crystal; space group; system; method; transition level above valence band (+1/0) [eV]; transition level below conduction band (+1/0) [eV]
NbFeSb; F-43m; Se_{Sb} defect; r2SCAN with HSE06 band edges; 1.26; 0.00